Computed values

Calculations on [Fe(NH2OH)(H2O)5]³⁺ dissolved in water (octahedral, sextet, ligand bound by 1 O on N, protonated at amine N; ligand, in any protonation state: hydroxylamine) with ωB97M-V/SMD//B3LYP-D4 with no outer waters yield a Wiberg bond order from Fe to the ligand's O on N of 0.54, a minimum Fe–water Wiberg bond order of 0.21 and a maximum Fe–OH₂ Wiberg bond index of 0.25.